{"compound": "Zn3Cu5La14Sr2O32", "space_group": "#6", "method": "r²SCAN", "formation energy from the elements [eV atom⁻¹]": -2.83}
{"compound": "Pt14WNb", "space_group": "#123", "method": "r²SCAN", "formation energy from the elements [eV atom⁻¹]": -0.29}
{"compound": "ZnPdSc2", "space_group": "#123", "method": "r²SCAN", "formation energy from the elements [eV atom⁻¹]": -0.66}
{"compound": "Fe2MnSi", "space_group": "Fm-3m", "method": "r²SCAN", "formation energy from the elements [eV atom⁻¹]": -0.18}
{"compound": "Pd2TeSe3", "space_group": "C2/m", "method": "r2SCAN+rVV10", "formation energy from the elements [eV atom⁻¹]": -0.32}
{"compound": "Ca3Pt5Ga6", "space_group": "Pmmn", "method": "r²SCAN", "formation energy from the elements [eV atom⁻¹]": -0.91}
{"compound": "RhNbGe", "space_group": "#216", "method": "r²SCAN", "formation energy from the elements [eV atom⁻¹]": -0.66}
{"compound": "C20H10CoN12", "space_group": "#2", "method": "r2SCAN+rVV10", "formation energy from the elements [eV atom⁻¹]": 0.19}